hybrid DFT (HSE06) predicts that an N vacancy near the Si₃N₄/GaN interface, polar faces of GaN (1.4 Å into the amorphous Si3N4 from interface 2, the N face, (000-1), of GaN against Si3N4) (remark: one site in one model; one charge is only metastable; this method missed its lab check) has a transition level above valence band of GaN (+1/0) of 3.31 eV.